Calculated properties

YInPt2O7 in Imma | r2SCAN meta-GGA | me* 1.79 mₑ